{"formula": "gaseous GaHCl2", "case": "name: dichlorohydridogallium", "xc": "PBE0-D3(BJ)//ωB97X-D3(BJ)", "ionization energy without geometry relaxation [eV]": 11.32}
{"formula": "gaseous HfCp", "case": "name: (cyclopentadienyl)hafnium", "xc": "B2GP-PLYP-D3(BJ)//ωB97X-D3(BJ)", "remark": "not checked against measurements; spin-contaminated", "ionization energy without geometry relaxation [eV]": 5.98, "vertical electron affinity (VEA) [eV]": 0.18}
{"formula": "gaseous SbFCl", "case": "name: chlorofluoroantimony", "xc": "PBE0-D3(BJ)//ωB97X-D3(BJ)", "remark": "not checked against measurements", "ionization energy without geometry relaxation [eV]": 8.58, "IE_ad [eV]": 8.49, "vertical electron affinity (VEA) [eV]": 1.38}
{"formula": "gaseous GaMe(SMe)", "case": "name: (methanethiolato)(methyl)gallium", "xc": "PBE0-D3(BJ)//ωB97X-D3(BJ)", "remark": "not checked against measurements", "ionization energy without geometry relaxation [eV]": 7.37, "IE_ad [eV]": 6.39, "vertical electron affinity (VEA) [eV]": 1.04, "adiabatic electron affinity [eV]": 1.52, "vertical photodetachment energy of the anion [eV]": 1.85}
{"formula": "gaseous Rh(hfac)(C2H4)2", "case": "name: bis(ethylene)(hexafluoroacetylacetonato)rhodium", "xc": "PBE0-D3(BJ)//ωB97X-D3(BJ)", "remark": "not checked against measurements", "ionization energy without geometry relaxation [eV]": 8.00, "IE_ad [eV]": 7.79, "vertical electron affinity (VEA) [eV]": 1.18, "adiabatic electron affinity [eV]": 1.61, "vertical photodetachment energy of the anion [eV]": 1.96}
{"formula": "gaseous Zr(SH)2", "case": "name: bis(sulfanyl)zirconium", "xc": "ωB97M-V//ωB97X-D3(BJ)", "remark": "not checked against measurements; a ground state's spin is unsure", "ionization energy without geometry relaxation [eV]": 6.97, "IE_ad [eV]": 6.79, "vertical electron affinity (VEA) [eV]": 1.31, "adiabatic electron affinity [eV]": 1.51}
{"formula": "gaseous YCl2I", "case": "name: dichloroiodoyttrium", "xc": "B2GP-PLYP-D3(BJ)//ωB97X-D3(BJ)", "remark": "not checked against measurements", "ionization energy without geometry relaxation [eV]": 9.89, "IE_ad [eV]": 9.49, "adiabatic electron affinity [eV]": 1.62}
{"formula": "gaseous Si(SiH3)3", "case": "name: tris(silyl)silicon", "xc": "B2GP-PLYP-D3(BJ)//ωB97X-D3(BJ)", "remark": "not checked against measurements", "ionization energy without geometry relaxation [eV]": 7.75, "vertical electron affinity (VEA) [eV]": 1.60, "adiabatic electron affinity [eV]": 2.36, "vertical photodetachment energy of the anion [eV]": 3.25}
{"formula": "gaseous CrCl2", "case": "name: chromium dichloride", "xc": "PBE0-D3(BJ)//ωB97X-D3(BJ)", "remark": "not checked against measurements", "ionization energy without geometry relaxation [eV]": 9.97, "IE_ad [eV]": 9.66, "vertical electron affinity (VEA) [eV]": 2.19, "adiabatic electron affinity [eV]": 2.58, "vertical photodetachment energy of the anion [eV]": 2.84}
{"formula": "gaseous OsO2Cl2", "case": "name: dichlorodioxoosmium", "xc": "PBE0-D3(BJ)//ωB97X-D3(BJ)", "remark": "not checked against measurements", "ionization energy without geometry relaxation [eV]": 9.93, "IE_ad [eV]": 9.60, "vertical electron affinity (VEA) [eV]": 2.39, "adiabatic electron affinity [eV]": 2.82, "vertical photodetachment energy of the anion [eV]": 3.14}
{"formula": "gaseous HfCp(OH)", "case": "name: (cyclopentadienyl)(hydroxo)hafnium", "xc": "r²SCAN-D4//ωB97X-D3(BJ)", "remark": "not checked against measurements", "ionization energy without geometry relaxation [eV]": 6.42, "IE_ad [eV]": 5.94, "vertical electron affinity (VEA) [eV]": 0.30, "adiabatic electron affinity [eV]": 0.31, "vertical photodetachment energy of the anion [eV]": 0.29}
{"formula": "gaseous ZrOF2", "case": "name: difluorooxozirconium", "xc": "CCSD(T)//ωB97X-D3(BJ)", "remark": "not checked against measurements", "ionization energy without geometry relaxation [eV]": 11.61, "IE_ad [eV]": 10.69, "vertical electron affinity (VEA) [eV]": 1.50, "adiabatic electron affinity [eV]": 1.66, "vertical photodetachment energy of the anion [eV]": 1.75}